Computed values

double perovskite CrFeLa2O6 (space group P2_1/c) was studied in r2SCAN+U, where its bulk over shear modulus equals 2.01, its longitudinal sound speed equals 6.70 km/s, its transverse sound speed equals 3.67 km/s, its mean sound speed equals 4.09 km/s, its Debye temperature equals 531 K and its minimum lattice thermal conductivity equals 1.5 W/(m K). Within r2SCAN meta-GGA, HfSc3C2Se2 (space group P3m1) (remark: metallic, and in good metals electrons carry most of the heat) is found to have a bulk over shear modulus of 1.37, a longitudinal sound speed of 6.45 km/s, a transverse sound speed of 3.93 km/s, a mean sound speed of 4.34 km/s, a Debye temperature of 510 K and a minimum lattice thermal conductivity of 1.2 W/(m K).